bare Ru(0001), H2 adsorbed on a full inhibitor layer of isopropanol (bound by iPrOH → C3H7O* + ½ H2; 3.8 per nm²), 1.57 nm² cell; optB88-vdW//r²SCAN+rVV10 (remark: r2SCAN+rVV10 missed its lab check on layers' densities and losses; the adsorbed molecule has a nearly broken bond); molecular E_ads, negative for exothermic adsorption -0.18 eV
amorphous SiO2 dried to 1.4 free OH per nm², with strained Si atoms exposed, tricarbonyl(trimethylenemethane)ruthenium adsorbed on a full inhibitor layer of butanethiol (bound by BuSH → C4H9S* + H*; 0.7 per nm²), A = 1.45 nm² per cell; ωB97M-V//r²SCAN+rVV10 (remark: not checked against measurements; one patch of a glass that a learned potential made; the slab has a lower form); molecular E_ads, negative for exothermic adsorption -0.79 eV
bare W(110), tris(cyclopentadienyl)lanthanum adsorbed on a full inhibitor layer of aniline (bound by aniline → C6H6N* + ½ H2; 2.7 per nm²), 1.48 nm² cell; r²SCAN+rVV10 (remark: not checked against measurements); molecular E_ads, negative for exothermic adsorption -1.23 eV
pristine C54-TiSi2(001), MoO2Cl2 adsorbed on a full inhibitor layer of butylphosphonic acid (bound by BuPO3H2 → PC4H10O3* + H*; 3.8 per nm²), less one molecule per cell,, A = 1.57 nm² per cell; optB88-vdW//r²SCAN+rVV10 (remark: not checked against measurements; includes a rearrangement of the surface; the slab has a lower form); molecular E_ads, negative for exothermic adsorption -1.57 eV
clean Mo(110), MoF6 adsorbed on a full inhibitor layer of butanal (bound by butanal → C4H7O* + ½ H2; 5.9 per nm²), A = 1.54 nm² per cell; optB88-vdW//r²SCAN+rVV10 (remark: not checked against measurements; the adsorbed precursor is ionized, so this holds only at about one per cell); molecular E_ads, negative for exothermic adsorption -1.57 eV
bare Pt(111), HfCl4 adsorbed on a full inhibitor layer of pyridine (bound by pyridine → C5H4N* + ½ H2; 4.2 per nm²), 1.67 nm² cell; optB88-vdW//r²SCAN+rVV10 (remark: not checked against measurements); molecular E_ads, negative for exothermic adsorption -0.61 eV
TiN(111) + 1 ML O (next-layer N sites) + 1/3 ML H (on O), bis(tert-butylimido)bis(dimethylamido)molybdenum adsorbed, A = 1.62 nm² per cell; optB88-vdW//r²SCAN+rVV10 (remark: not checked against measurements); molecular E_ads, negative for exothermic adsorption -1.54 eV
aminated m-HfO2(001) with 3.8 bridging NH2/nm² and 3.8 bridging OH/nm², tetrakis(dimethylamido)hafnium adsorbed, A = 1.06 nm² per cell; optB88-vdW//r²SCAN+rVV10 (remark: not checked against measurements; crowded by its periodic images; the slab has a lower form); molecular E_ads, negative for exothermic adsorption -1.37 eV
amorphous Al2O3 with 7.2 OH per nm², carrying the product of O-H* + Ru(acac)2(CO)2 → O-Ru(acac)(CO)2* + Hacac, H2 adsorbed, A = 2.22 nm² per cell; optB88-vdW//r²SCAN+rVV10 (remark: not checked against measurements; one patch of a glass that a learned potential made; the slab has a lower form); molecular E_ads, negative for exothermic adsorption -0.62 eV
clean Cu(100), Mo(CO)6 adsorbed, A = 1.01 nm² per cell; r²SCAN+rVV10; molecular E_ads, negative for exothermic adsorption -0.49 eV
β-Si3N4(0001) surface with 6.0 Cl atoms and 6.0 NH groups per nm², tetrakis(dimethylamido)hafnium adsorbed, A = 1.50 nm² per cell; r²SCAN+rVV10 (remark: not checked against measurements); molecular E_ads, negative for exothermic adsorption -0.61 eV
bare tetragonal W2N(001) (β-Mo2N structure type), tricarbonyl(trimethylenemethane)ruthenium adsorbed, A = 1.46 nm² per cell; rev-vdW-DF2//r²SCAN+rVV10 (remark: not checked against measurements; its electronic state is in doubt; the adsorbed molecule has a nearly broken bond; the slab has a lower form); molecular E_ads, negative for exothermic adsorption -4.31 eV